| Compound | Space group | Functional | Energy of formation [eV per atom] | experimental value |
|---|---|---|---|---|
| BaScCo4P4 | #123 | r²SCAN | -0.90 | - |
| ScMn2 | #40 | r²SCAN | -0.13 | - |
| KCaMnO4 | #43 | r²SCAN+U | -2.20 | - |
| LiAgBa2Br6 | #12 | BEEF-vdW | -1.77 | - |
| ZnIBr | #33 | HSEsol | -0.86 | - |
| ScO(NH2) | Pmmn | r²SCAN+rVV10 | -1.79 | - |
| monoclinic CuF2 | #14 | r²SCAN | -1.83 | formation enthalpy = -542.7 kJ/mol (298 K) |
| IrGaAl | #216 | r²SCAN | -0.61 | - |
| Co2O2(SO4)·3H2O | Cc | r²SCAN+rVV10 | -1.20 | - |
| ThRh3B | #221 | r²SCAN | -0.93 | - |
| GeH4 | Imm2 | r²SCAN+rVV10 | 0.23 | - |
| SrHgO2 | R-3 | r²SCAN | -1.83 | - |